Computed values

Q: What does DFT-LDA give for ZrPd2Sn [Fm-3m]?
A: The lowest ω_opt(Γ) (< 0 if imaginary) is 85.92 cm^-1.

Task: estimate the EAM (force field) result for Pt2Ag3Au3 [Fmmm] (remark: doubtful: the cell and its end members may not have kept one structure).
Answer: energy relative to the composition-weighted average of PtAg3 and PtAu3 in their Pm-3m forms -26.86 meV atom⁻¹

Task: estimate the BLYP result for HgSrF4 [P4/mmm, tetragonal].
Answer: volume per atom 15.9 Å^3/atom

Q: What does MACE-MPA-0 (machine-learned potential) give for PtPb3S7Te [R3m, rhombohedral] (lattice fixed to that of Sn3PtS7Te)?
A: The lowest ω_opt(Γ) (< 0 if imaginary) is -55.50 cm^-1.

Q: What does WC give for GaScO3 [Pcca, orthorhombic] (remark: doubtful: it includes the strain energy of another functional's geometry)?
A: The formation energy from the elements is -2.63 eV atom⁻¹.

Task: estimate the MACE-MPA-0 (machine-learned potential) result for GaLaSe2 [P21, monoclinic] ((001) in-plane biaxial strain of +2%).
Answer: volume per atom 26.3 Å^3/atom

Task: estimate the DFT (PBEsol) result for PbB2S4 [I422, tetragonal].
Answer: volume per atom 18.7 Å^3/atom

Task: estimate the DFT (PBEsol) result for Cd4BeSSe4 [Imm2, orthorhombic].
Answer: volume per atom 24.9 Å^3/atom

Task: estimate the r2SCAN meta-GGA result for Sc2MnO [R3m, rhombohedral].
Answer: volume per atom 15.2 Å^3/atom

Task: estimate the DFT (PBEsol) result for ZrTaPt [P4/nmm].
Answer: lowest ω_opt(Γ) (< 0 if imaginary) 57.32 cm^-1

Task: estimate the r2SCAN meta-GGA result for Zn2Be2STe3 [Pmm2, orthorhombic] (remark: without LO-TO splitting).
Answer: ω_max(Γ) 515 cm^-1

Task: estimate the evGW0@r2SCAN result for Mg3Hg2S5 [R3m, rhombohedral].
Answer: theoretical E_g^dir 2.092 eV